Calculated properties

[r²SCAN+rVV10] Ge(100)-(2×1):H with one H per dimer atom, etch step (*Ge)GeBr3 → *GeBr + GeBr2(g) (GeBr2 leaving; once the site has reacted with 2 HBr), 1.28 nm² surface cell (remark: the saddle covers only part of the step; so low a frequency is only rough): lower bound on the magnitude of the TS imaginary frequency = 74 1/cm
[r²SCAN+rVV10] hydroxylated α-phase Al2O3(0001) at 15.3 bridging OH per nm², reaction O-H* + Ga(NMe2)3 → O-Ga(NMe2)2* + HNMe2 (first ligand exchange), 1.37 nm² supercell (remark: so low a frequency is only rough): lower bound on the magnitude of the TS imaginary frequency = 70 1/cm
[r²SCAN+rVV10] α-cristobalite SiO2(101) surface with 4.9 single silanol groups/nm², reaction O-AlEt2* + N2H4 → O-AlEt(NHNH2)* + C2H6 (co-reactant's ligand exchange; following O-H* + AlEt3 → O-AlEt2* + C2H6; the grafted Al is bonded to one O and one OH of the surface), 1.63 nm² supercell: lower bound on the magnitude of the TS imaginary frequency = 847 1/cm